DFT results

| compound | space group | method | change in the energy above the starting phase on going from DFT to RPA [meV/atom] | RPA relative energy (starting structure as zero) [meV/atom] |
|---|---|---|---|---|
| κ-Al2O3 | - | the RPA on two polymorphs | 0.0 | 0.0 |
| antipolar orthorhombic ZrO2 | - | the RPA on two polymorphs | 0.0 | 0.0 |
| AgInS2 | Pna21 | the RPA on two polymorphs | 0.0 | 0.0 |
| Mg2SiO4 | P-3m1 | the RPA on two polymorphs | 0.0 | 0.0 |